Computed values

crystal & functional & remark & result \\
\hline
the reaction CCH2CH2C* + O* → CCH2CHC* + OH* on Ru(0001) & harmonic transition-state theory on optB88-vdW//rev-vdW-DF2 & the same calculation in rev-vdW-DF2 missed its lab check on barriers & log10 of the forward rate coefficient in s⁻¹ per surface site at 200 °C, for unit coverages of the reactants -3.2; log10 of the forward rate coefficient in s⁻¹ per surface site at 300 °C, for unit coverages of the reactants -0.5; log10 of the forward rate coefficient in s⁻¹ per surface site at 400 °C, for unit coverages of the reactants 1.5; common logarithm of the rate constant of the back reaction in s⁻¹ per site, at 300 °C and unit coverages 4.3 \\
the reaction CH3CHC(O)CCHC* + O* → CH2CHC(O)CCHC* + OH* on Mo(110) & harmonic transition-state theory on r²SCAN+rVV10//rev-vdW-DF2 & the same calculation in rev-vdW-DF2 missed its lab check on barriers & log10 of the forward rate coefficient in s⁻¹ per surface site at 200 °C, for unit coverages of the reactants -2.1; log10 of the forward rate coefficient in s⁻¹ per surface site at 300 °C, for unit coverages of the reactants 0.5; log10 of the forward rate coefficient in s⁻¹ per surface site at 400 °C, for unit coverages of the reactants 2.4; common logarithm of the rate constant of the back reaction in s⁻¹ per site, at 300 °C and unit coverages 4.5 \\
bond scission in adsorbed C$_{2}$H$_{2}$ to give 2 CH* on Rh(211) & harmonic transition-state theory on RPBE//rev-vdW-DF2 & a much lower path may exist & log10 of the rate constant of the forward reaction in s⁻¹ at 200 °C 2.2; log10 of the rate constant of the forward reaction in s⁻¹ at 300 °C 4.1; log10 of the rate constant of the forward reaction in s⁻¹ at 400 °C 5.4; common logarithm of the rate constant of the back reaction in s⁻¹ per site, at 300 °C and unit coverages 1.1; log10 of the reactive uptake coefficient per gas-surface collision at T = 300 °C 0.0 \\
surface reaction CHC(O)O_ads → CC(O)O_ads + H_ads on single-crystal Ir(211) & harmonic transition-state theory on RPBE//rev-vdW-DF2 & the saddle has no imaginary mode on a rigid slab; the saddle is mainly another motion than the bond's breaking & log10 of the rate constant of the forward reaction in s⁻¹ at 200 °C 7.3; log10 of the rate constant of the forward reaction in s⁻¹ at 300 °C 8.3; log10 of the rate constant of the forward reaction in s⁻¹ at 400 °C 9.1; common logarithm of the rate constant of the back reaction in s⁻¹ per site, at 300 °C and unit coverages 1.5 \\